Simulation summary

compound & space group & case & theory & N K-edge E$_0$ (first inflection, FCH) [eV] & N K-edge first-peak energy with a full core hole [eV] & X-ray absorption cross section at the first maximum of the nitrogen K edge in the full-core-hole approximation [Mb] & N K-edge XANES main peak position with a full core hole [eV] \\
\hline
HfTiN$_2$ & #166 & element: N, hole: whole & r²SCAN, with a whole hole & 397.7 & 398.9 & 1.284 & 400.5 \\
Sc$_5$TiN$_6$ & #12 & element: N, hole: whole & r²SCAN, with a whole hole & 396.5 & 399.3 & 1.413 & 399.3 \\